Computed values

1. Si(001)-(2×1) with SB steps having rebonded edges and H passivation away from the reaction site, reaction GeCl4(g) → GeCl3* + Cl* (dissociative adsorption) at two neighbouring rebonded atoms at a step's foot (bare Si and bare Si), 4.73 nm² cell: RPBE//r2SCAN+rVV10 (remark: not checked against measurements) E_ads before reaction (negative = bound) 0.24 eV, product energy referenced to the separated reactants -2.50 eV
2. single-silanol-terminated (101) surface of α-cristobalite SiO2 with a hydroxyl density of 4.9 nm⁻², etch step (*O)SiF3 + HF(g) → *OH + SiF4(g) (HF breaking the last Si-O back bond), 1.63 nm² cell: HSE06-D3(BJ)//r2SCAN+rVV10 with a CCSD(T) cluster correction (remark: not checked against measurements) adsorption energy E_ads before reaction (negative = exothermic) -0.55 eV, ΔE (separated reactants → separated products) 0.04 eV, adsorbed product complex energy with respect to the isolated reactants -0.28 eV, E_des of the gaseous product 0.32 eV
3. (100)-(2×1) Si0.5Ge0.5 with one H on each dimer atom, etch step (*Ge)(*GeH)(*Si)SiH + Cl2(g) → (*Ge)(*Si)SiHCl + *GeHCl (Cl2 breaking the Si-Ge dimer bond), at a site where one Si atom starts bonded to H at 1.49, Si at 2.36, Ge at 2.40, Ge at 2.45 Å, 1.22 nm² cell: r2SCAN+rVV10 (remark: not checked against measurements; one random arrangement of the alloy) E_ads before reaction (negative = bound) -0.25 eV, energy of reaction, separated reactants to product -3.28 eV
4. bare (10-10) surface of wurtzite ZnO, reaction Hf(NEtMe)4 → Hf(NEtMe)3* + NEtMe* (dissociative adsorption), 1.34 nm² cell: rev-vdW-DF2//r2SCAN+rVV10 (remark: not checked against measurements) E_ads before reaction (negative = bound) -3.29 eV, reaction energy relative to the separated reactants, product at the best site found -3.81 eV
5. 4H-polytype SiC(0001) otherwise covered by H, reaction Al(CH3)3(g) → Al(CH3)2* + CH3* (dissociative adsorption) at two neighbouring top atoms (bare Si and bare Si), 0.98 nm² cell: HSE06-D3(BJ)//r2SCAN+rVV10 (remark: not checked against measurements; its electronic state is in doubt) E_ads before reaction (negative = bound) -0.65 eV, product energy referenced to the separated reactants -3.71 eV
6. H-capped InP(001)-2×2, reaction SiH4(g) + H* → SiH3* + H2(g) (exchange with a surface group; the molecule's H atom bonds to the surface group's H atom, and the rest of the molecule stays on the surface) at a surface P atom, one H on each dimer, 1.39 nm² cell: ωB97M-V//r2SCAN+rVV10 (remark: not checked against measurements) E_ads before reaction (negative = bound) -0.37 eV, ΔE_rxn from the separated reactants to the separated products 0.47 eV, product-complex energy relative to the separated reactants (products adsorbed, not yet desorbed) 0.43 eV, desorption energy of the volatile product 0.04 eV
7. H-covered Ge(001)-2×1, reaction PH3(g) + H* → PH2* + H2(g) (exchange with a surface group; the two bonds swap partners) at a surface Ge atom, 2.56 nm² cell: ωB97M-V//r2SCAN+rVV10 with a CCSD(T) cluster correction (remark: not checked against measurements) E_ads before reaction (negative = bound) -0.30 eV, ΔE_rxn from the separated reactants to the separated products -0.29 eV, product-complex energy relative to the separated reactants (products adsorbed, not yet desorbed) -0.33 eV, desorption energy of the volatile product 0.04 eV
8. fluorinated monoclinic HfO2(-111) surface at a F coverage of 18.3 nm⁻², ligand transfer F* + SiCl3(CH3) → Cl* + SiFCl2(CH3), which hands Cl to a top Hf atom (originally bonded to 5 F and 3 O), 1.31 nm² cell: ωB97M-V//r2SCAN+rVV10 (remark: not checked against measurements; the starting site has a lower form; the surface is metastable, as it has a lower form) E_ads before reaction (negative = bound) -0.54 eV, final-state energy before desorption, relative to the separated reactants -0.38 eV, net reaction energy including product desorption, relative to the separated reactants, for the lowest-energy surface form found -0.12 eV
9. (0001)-oriented β-Si3N4 covered by NH2 and NH species at respective areal densities of 6.0 and 6.0 per nm², etch step (*N)2SiF2 + H2S(g) → (*N)SiF2(SH) + *NH (H2S breaking the Si-N back bond; once the site has reacted with 1 HF; the site also has a dative bond to *NH2), 1.50 nm² cell: RPBE//r2SCAN+rVV10 (remark: not checked against measurements) adsorption energy E_ads before reaction (negative = exothermic) -0.03 eV, relative energy of the product (separated reactants = 0) 0.44 eV
10. fluorinated β-phase Ga2O3(010) with 11.6 F per square nanometre, ligand transfer F* + BCl3 → Cl* + BFCl2, which hands Cl to a top Ga atom (originally bonded to 3 F and 2 O; already with 2 Cl in place of as many F), 1.37 nm² cell: ωB97M-V//r2SCAN+rVV10 (remark: not checked against measurements; the surface is metastable, as it has a lower form) E_ads before reaction (negative = bound) -1.15 eV
11. otherwise clean GaAs(001)-c(4×4)α, reaction AsH3(g) + CH3* → AsH2* + CH4(g) (exchange with a surface group; the molecule's H atom bonds to the surface group's C atom, and the rest of the molecule stays on the surface) at a surface Ga atom, a neighbouring As bears H, the dimer is the middle one of its block, 1.28 nm² cell: HSE06-D3(BJ)//r2SCAN+rVV10 (remark: not checked against measurements) E_ads before reaction (negative = bound) -0.70 eV, ΔE_rxn from the separated reactants to the separated products -0.07 eV, product-complex energy relative to the separated reactants (products adsorbed, not yet desorbed) -0.31 eV, desorption energy of the volatile product 0.23 eV
12. otherwise H-covered GaN(0001), reaction NH3(g) + Cl* → NH2* + HCl(g) (exchange with a surface group; the molecule's H atom bonds to the surface group's Cl atom, and the rest of the molecule stays on the surface) at a surface Ga atom, H on three top atoms in four, a neighbouring Ga bears H, 1.05 nm² cell: rev-vdW-DF2//r2SCAN+rVV10 (remark: not checked against measurements) E_ads before reaction (negative = bound) -1.94 eV, ΔE_rxn from the separated reactants to the separated products 0.68 eV